First-principles data

We ran r²SCAN+rVV10 on aniline adsorbed on fluorinated monoclinic ZrO2(001), with 7.5 bridging F per nm² (molecularly adsorbed at 0.93 per nm²) and found that its d_min(N_ads-Zr_surf) is 2.43 angstrom, its maximum change in C–N bond length upon adsorption is 0.046 angstrom, its maximum change in N–H bond length upon adsorption is 0.014 angstrom and its largest change in C–C bond distance upon adsorption is -0.010 angstrom.